DFT results

Co2Pt3Ni4 (space group C2/m) by DFT-PBEsol → density of states within about 0.4 eV of the Fermi level 1.211 states/eV per atom, spin polarisation near the Fermi level -52.36 %, largest spin moment on one atom 1.867 μB
Zr2SnWS6Se2 (space group Cm) by r²SCAN+rVV10 → density of states within about 0.4 eV of the Fermi level 0.349 states/eV per atom, energy of mixing from ZrSnS3Se and ZrWS3Se in the Pm structure 2.721 meV/atom
Ba2Cd2Sb3 (space group C2/m), Ag_{Cd} center (site 1 of 2), doped with 12.5% silver by DFT-PBEsol → density of states within about 0.4 eV of the Fermi level 0.286 states/eV per atom
Ca3Ir4Si4 (space group I-42m) by DFT-HSE06 → density of states within about 0.4 eV of the Fermi level 0.343 states/eV per atom
Pt2AuZn7 (space group P3m1), Co_{Pt} center (8-fold site), on 1 of 6 sublattice sites by HISS → density of states within about 0.4 eV of the Fermi level 0.270 states/eV per atom
In3Au2P5 (space group C2/m) by PBEsol+D3(BJ) → density of states within about 0.4 eV of the Fermi level 0.460 states/eV per atom
CoNiPtSi3 (space group Pm) by BEEF-vdW → density of states within about 0.4 eV of the Fermi level 0.278 states/eV per atom, energy of mixing from CoNi2Si3 and CoPt2Si3 in the P21/m structure 9.487 meV/atom
Sr2Au2Ge3 (space group Cmcm) by DFT-HSE06 → density of states within about 0.4 eV of the Fermi level 0.263 states/eV per atom